Calculated properties

Formula, Symmetry, Case, experimental value, Theory, Remark, Electron effective mass [electron masses]
cubic diamond (carbon), -, +1.6% uniaxial strain along [001], "unstrained C (diamond, Fd-3m): electron mass = 0.386 m_e (single crystal, conductivity, time-resolved cyclotron resonance)", PBE+D2, -, 0.40
indium(III) phosphide, -, +1.2% uniaxial strain along [111], "unstrained InP (zincblende, F-43m): electron mass = 0.0765 m_e", PBE+D3(BJ), -, 0.05
aluminum arsenide, -, at 1.5 GPa, "AlAs (zincblende, F-43m) at ambient pressure: electron mass = 0.35 m_e (X minimum)", rVV10, -, 0.32
ordered Mg0.25Zn0.75Te, I-42m, -, -, GGA-PBE, -, 0.09
CaMg2As2, P-3m1, on the lattice of CaMg2Sb2, -, WC, -, 0.07
beryllium mercury sulfide (Be3HgS4), P-43m, -, -, GGA-PBEsol, -, 0.21
ScAlGaN3, P3m1, -, -, LAK, -, 0.53
barium zinc nitride (Ba2ZnN2), I4/mmm, -, -, GGA-PBE, -, 0.88
yttrium gallium nitride (YGaN2), P-4m2, -1% biaxial strain in the (001) plane, -, GGA-PBE, -, 0.22
cesium hexafluoroantimonate, R-3, -, -, r²SCAN, -, 0.87
LiO3Br, R3m, -, -, GGA-PBE, -, 1.98
AlBN2, R3m, "+3% biaxial strain in the (0001) plane, other dimensions held", -, DFT-LDA, -, 0.40
gallium scandium nitride (Ga2ScN3), I-4m2, on the lattice of Ga2AlN3, -, DFT-LDA, doubtful, 0.41
rock-salt barium telluride, -, +1% biaxial strain in the (110) plane, -, GGA-PBEsol, doubtful, 0.35
ordered Cd0.5Zn0.5S, P-4m2, on the lattice of CdZnSe2, -, MS2, -, 0.15
SrGaSiH, P3m1, -2% biaxial strain in the (0001) plane, -, GGA-PBE, -, 0.30